compound	space group	system	method	remark	result
CsYMo2O8(10-1)	P2/c	top layer a half-occupied layer of O, then O, from the bulk band edges	HSE	-	electron affinity χ 3.49 eV
CuScS2	P3m1	Cu self-interstitial (Cu(i))	HSE	-	charge-state transition level (0/+) referenced to the VBM 1.86 eV; charge-state transition level (0/+) under the CBM 0.04 eV
Ba2Zn2B6O13	P-1	neutral O vacancy defect (VO), Wyckoff position 2i (0.47, 0.87, 0.42), O-rich limit	r²SCAN	-	unrelaxed E_form 6.26 eV; Δμ_tot 0.0 μB
Cs3B6H12Se4Br	P63mc	B on the Se site (BSe), 6c site (0.23, 0.77, 0.6)	r²SCAN with HSE06 band edges	-	zero-phonon transition energy for electron capture by the q = 0 defect 2.25 eV; lattice relaxation energy for electron capture by the 0 charge state 0.72 eV; average phonon energy for electron capture in charge state 0 86 meV; classical barrier for nonradiative electron capture in the 0 charge state 0.81 eV; E_em (radiative e⁻ capture, initial charge 0) 1.53 eV; luminescence band width at 300 K for capture of an electron by the defect with charge 0 0.61 eV
Ba4Hf3TiO12(100)	Amm2	top layer HfO2, then BaO, HfO2, BaO and HfO2, from the bulk band edges	r²SCAN	-	valence band maximum below the vacuum level 5.87 eV
Sc11Si10	I4/mmm	(101) surface, ending in Sc over 2 Si and, on the other side, ending in 2 Sc over 2 Si	r²SCAN	-	mean specific surface energy 1.43 J/m2; average of the principal surface stresses (mean of both faces, tension positive) 1.7 N/m
ordered Hf0.5Zr0.5O2	Pc	La–Y defect pair (LaZr–YZr), ordered alloy phase	PBE0	the host may rearrange around La_Zr–Y_Zr(+1); the host may rearrange around La_Zr(+1)	association energy for La(Zr)^+ + Y(Zr)^0 ⇌ (La(Zr)–Y(Zr))^+ (energy released on pairing) 0.82 eV
KPrF4(101)	Pnma	top layer F, then a half-occupied layer of F, K, a half-occupied layer of F and Pr	r²SCAN	-	surface formation energy 0.58 J/m2